Simulation summary

Crystal; Space group; Case; Functional; Remark; Result
Ti₄Ir₂Co; R-3m, #166; neutral missing titanium atom (V_Ti) (7-fold site), 28-atom cell; BEEF-vdW; doubtful; total magnetization of the cell 0.251 μB
TiTaFeCo; F-43m, #216; neutral antisite tantalum on the cobalt sublattice (Ta_Co), 32-atom cell; r2SCAN+rVV10; doubtful; total magnetization of the cell 11.95 μB
Cu₂CdSiS₄; Pmn2₁, #31; bismuth incorporated on the cadmium sublattice (Bi_Cd), 1 in 4; r2SCAN+D3(BJ)-ATM; -; "total magnetization of the cell 1 μB; maximum atom-resolved spin moment 0.230 μB"
baryte (barium sulfate); -; neutral missing barium atom (V_Ba), 48-atom cell; PBEsol; -; "total magnetization of the cell 2 μB; maximum atom-resolved spin moment 0.134 μB"
KVS₂O₈; C2/m, #12; neutral missing oxygen atom (Va_O) (site 1 of 3), 36-atom cell; r2SCAN+D3(BJ); -; "total magnetization of the cell 6 μB; maximum atom-resolved spin moment 1.661 μB"
LiSr₃TaO₆; R-3c, #167; neutral antisite lithium on the tantalum sublattice (Li_Ta), 44-atom cell; r²SCAN; -; "total magnetization of the cell 4 μB; maximum atom-resolved spin moment 0.600 μB"
tau-manganese aluminum; -; iron incorporated on the aluminum sublattice (Fe_Al), 1 in 16; r2SCAN+rVV10; doubtful; total magnetization of the cell 45.83 μB
TaVO₅; P4/n, #85; molybdenum incorporated on the tantalum sublattice (Mo_Ta), 1 in 4; PBEsol; doubtful: the moment doesn't fit the electron count, so bands are partly filled on this k-mesh; "total magnetization of the cell 0.778 μB; maximum atom-resolved spin moment 0.219 μB"
Mg4HfSnO8; F-43m; neutral Mg vacancy, 28-atom cell; mBJ; -; "total magnetization of the cell 2 μB; maximum atom-resolved spin moment 0.495 μB"
alpha-cristobalite silica; P4₁2₁2, #92; carbon incorporated on the oxygen sublattice (C_O), 12.5% C; LDA; -; "total magnetization of the cell 2 μB; maximum atom-resolved spin moment 1.669 μB"
ZnO (zinc oxide); R3m, #160; neutral missing zinc atom (V_Zn) (site 3 of 3), 24-atom cell; optB88-vdW; doubtful: the moment doesn't fit the electron count, so bands are partly filled on this k-mesh; "total magnetization of the cell 1.802 μB; maximum atom-resolved spin moment 0.296 μB"
Ga₂AlN₃; Cc, #9; carbon incorporated on the nitrogen sublattice (C_N) (site 2 of 3), 1 in 24; PBEsol; -; "total magnetization of the cell 0.972 μB; maximum atom-resolved spin moment 0.309 μB"
KTaO₃ (KTO); C2/c, #15; neutral missing tantalum atom (V_Ta) (4-fold site), 40-atom cell; LDA; doubtful: the moment doesn't fit the electron count, so bands are partly filled on this k-mesh; "total magnetization of the cell 2.015 μB; maximum atom-resolved spin moment 0.783 μB"
O1-nickel dioxide; P-3m1, #164; zinc incorporated on the nickel sublattice (Zn_Ni), 16.7% Zn; optB88-vdW; -; "total magnetization of the cell 2 μB; maximum atom-resolved spin moment 0.222 μB"
Ga₂AlAsSb₂; P2, #3; tin incorporated on the antimony sublattice (Sn_Sb) (site 3 of 3), 1 in 8; mBJ; doubtful; "total magnetization of the cell 0.314 μB; maximum atom-resolved spin moment 0.101 μB"
wolframite-type indium niobate; -; silver incorporated on the indium sublattice (Ag_In), 25% Ag; HSE06; doubtful: the cells may be in different spin or electronic states, so their differences needn't come from the stated change; total magnetization of the cell 2 μB
BaLaNO; Pmc2₁, #26; neutral missing lanthanum atom (V_La), 32-atom cell; PBEsol; -; "total magnetization of the cell 3 μB; maximum atom-resolved spin moment 0.526 μB"
Cs₂ZrO₃ (cesium zirconate); Cmcm, #63; neutral missing cesium atom (V_Cs), 36-atom cell; AM05; -; "total magnetization of the cell 0.998 μB; maximum atom-resolved spin moment 0.067 μB"
ordered Hf₀.₅Ti₀.₅O₂; Pnc2, #30; neutral missing titanium atom (V_Ti), 24-atom cell; MS1; -; "total magnetization of the cell 4 μB; maximum atom-resolved spin moment 0.657 μB"
CaBi₂O₄; C2/m, #12; magnesium incorporated on the bismuth sublattice (Mg_Bi), 1 in 8; r2SCAN+rVV10; -; "total magnetization of the cell 1 μB; maximum atom-resolved spin moment 0.131 μB"
CuSiO₃ (copper metasilicate); Pmma, #51; tin incorporated on the silicon sublattice (Sn_Si), 12.5% Sn; GAM; not the ground state; "total magnetization of the cell 8.004 μB; maximum atom-resolved spin moment 0.600 μB"
Ba₂PoMnO₆; Fm-3m, #225; neutral missing polonium atom (V_Po), 40-atom cell; PBEsol; "not the ground state; doubtful"; total magnetization of the cell 8 μB
ZrVTe₄; -; neutral missing tellurium atom (Va_Te) (next to 1 V and 2 Zr) in a sheet, 36-atom cell; PBEsol; doubtful; total magnetization of the cell 8.171 μB
CaCo3V4O12; Im-3; neutral V vacancy, 40-atom cell; PBEsol+SOC; doubtful: the cells may be in different spin or electronic states, so their differences needn't come from the stated change; "total magnetization of the cell 15.43 μB; maximum atom-resolved spin moment 2.436 μB"
LiSr3IrO6; R-3c; Na substituting for Sr, 1 in 12; HSE06; -; "total magnetization of the cell 9 μB; maximum atom-resolved spin moment 1.205 μB"
WMn₂Si; P4/mmm, #123; germanium incorporated on the silicon sublattice (Ge_Si), 1 in 8; HSE12; doubtful; total magnetization of the cell 0.000 μB
Ga3BAs4; P1; Te substituting for B, 1 in 4; r2SCAN+D4; -; "total magnetization of the cell 1 μB; maximum atom-resolved spin moment 0.238 μB"
Zr2Ir2CoNiAl2; P-4m2; Ag substituting for Ni, 1 in 4; r²SCAN; doubtful; total magnetization of the cell 5.326 μB
B₄P₂AsSb; R3m, #160; neutral missing arsenic atom (V_As), 72-atom cell; PBEsol; doubtful: the moment doesn't fit the electron count, so bands are partly filled on this k-mesh; "total magnetization of the cell 0.889 μB; maximum atom-resolved spin moment 0.111 μB"
orpiment (arsenic(III) sulfide); -; cadmium incorporated on the arsenic sublattice (Cd_As) (site 2 of 2), 1 in 16; rVV10; -; "total magnetization of the cell 1 μB; maximum atom-resolved spin moment 0.259 μB"
CsB₃H₃; Fm-3m, #225; neutral missing hydrogen atom (V_H), 28-atom cell; r²SCAN; -; total magnetization of the cell 0.999 μB
FeIr₇; Fm-3m, #225; neutral missing iridium atom (V_Ir) (site 1 of 3), 32-atom cell; r²SCAN; doubtful; total magnetization of the cell 0.387 μB